LDA predicts that LiNbRhTl (F-43m) has a computed bandgap energy of 0.71 eV.

r2SCAN+D3(BJ) gives Sc2AsPSe8 (P1, No. 1) (in the Au2AsPSe8 lattice) a computed bandgap energy of 0.72 eV.

r2SCAN+rVV10 predicts that Nb3Co2Cu (P-3m1, No. 164) has a computed bandgap energy of 0.00 eV.

HSE06 gives yttrium oxyorthogermanate (Cmc21, No. 36) (biaxially strained by -1% in the (001) plane) a computed bandgap energy of 3.94 eV.

r²SCAN gives Nb4CN2 (I-4m2) a computed bandgap energy of 0.00 eV.

LDA gives W3MoS2Se6 (P3m1) (-0.75% biaxial strain in the (0001) plane) a computed bandgap energy of 0.71 eV.

PBEsol gives CuAgGaBO4 (I-4, No. 82) a computed bandgap energy of 0.00 eV.

LDA gives potassium hexafluorotantalate (Fm-3m, No. 225) a computed bandgap energy of 6.63 eV.

r2SCAN+rVV10 predicts that Zr5VC6 (P-3m1, No. 164) (in the Ta5VC6 lattice) has a computed bandgap energy of 0.00 eV.

HISS gives manganese diantimonide (I4/mcm, No. 140) a computed bandgap energy of 0.00 eV.

Experimentally, ZnTiO3 (R-3) has a band gap of 3.1 eV. CAM-B3LYP gives ilmenite-type zinc metatitanate (R-3, No. 148) a computed bandgap energy of 8.06 eV.

DD-PBE0 gives Hf2N2AtBr (C2/c, No. 15) a computed bandgap energy of 3.13 eV.